DFT results

[DD-PBE0 on HSE06 geometries] 4H-SiC (P63mc), Mg on Si's site next to Sc on Si's site, 4H polytype, charge +1, spin 2, on the hexagonal site of Si and the quasi-cubic site of Si, about Cs symmetry (remark: such values missed their lab check; the ground state is unsure; not corrected for spin contamination; values under 150 MHz may be the supercell's): ZFS parameter D (spin-spin only) = -353 MHz, spin-spin ZFS parameter abs(E_SS) = 77 MHz